First-principles data

Task: estimate the HSE12s result for MnFe8Pt3Pd4 (space group P4mm) (on the lattice of MnFe8Co3Pd4) (remark: doubtful: it relaxed to a cell whose proportions differ from the given one's by over 8%).
Answer: theoretical band gap 0.00 eV

Q: What does GGA-PBEsol give for Be2Cd3S5 (space group Imm2)?
A: The hole mass (harmonic mean over directions) is 0.444 m_e, the shear modulus (Hill average) is 28.65 GPa, the Young's modulus (Hill average) is 75.94 GPa, the Poisson's ratio (Hill average) is 0.325 and the longitudinal speed of sound in a polycrystal is 5.070 km/s.

Q: What does revPBE0 give for La2Na2SbCl5 (space group I4/mmm) (at 1 GPa)?
A: The theoretical smallest direct gap is 1.033 eV.

Task: estimate the GGA-PBEsol result for PuNa3O4 (space group Fmmm) (+3.6% biaxial strain in the (001) plane, other dimensions held) (remark: without LO-TO splitting).
Answer: highest zone-center phonon frequency 589 cm-1

Task: estimate the HSE06 result for Co2Mg4YSr (space group Amm2) (on the lattice of SrYMg4Pt2).
Answer: theoretical band gap 0.00 eV

Q: What does SOGGA give for La2ZnMgGe2 (space group Immm)?
A: The volume is 23.0 Å³/atom.

Task: estimate the OFR2 result for Fe5GaAl2 (space group P4/mmm).
Answer: net magnetic moment 0.84 μB/atom

Task: estimate the LAK result for Pd2Hf5 (space group I4/mmm).
Answer: density of states within about 0.2 eV of the Fermi level 1.028 states/eV per atom

Q: What does BEEF-vdW give for Pt2NiCo (space group Pmmm) (Pmmm order with 50% unlike pairs) (remark: doubtful: it includes the strain energy of another functional's geometry)?
A: The energy relative to the Pmmm order with 17% unlike pairs is -6.485 meV/atom.

Task: estimate the HSE06+D3 result for Kr (space group P63/mmc) (at 1 GPa).
Answer: mean electron effective mass 0.44 m_e
Measurements on Kr (solid, Fm-3m) at ambient pressure find an electron mass of 0.5 m_e (from Wannier series of methyl iodide impurity, impurity absorption spectra).

Q: What does GGA-PBEsol give for Al2Rh4FeIn (space group P4/mmm) (remark: not the ground state)?
A: The volume is 13.9 Å³/atom.

Task: estimate the GGA-PBEsol result for Cu5Rh (space group R32) (remark: without LO-TO splitting).
Answer: highest zone-center phonon frequency 266 cm-1

Task: estimate the r²SCAN result for HgCdBeSe3 (space group Cm).
Answer: formation energy -0.60 eV/atom

Q: What does r2SCAN+D3(BJ) give for TiV4C5 (space group R-3m) (+2% biaxial strain in the (0001) plane)?
A: The density of states within about 0.2 eV of the Fermi level is 0.388 states/eV per atom, the energy relative to the unstrained cell is 14.98 meV/atom and the mean in-plane stress, positive in tension is 12.86 GPa.

Q: What does BEEF-vdW give for ordered Sn2.5Si0.5Pb2 (space group Cm)?
A: The density of states within about 0.2 eV of the Fermi level is 0.163 states/eV per atom.

Q: What does r²SCAN give for Al3Ga2Sc3P8 (space group Cmm2)?
A: The mean electron effective mass is 0.37 m_e.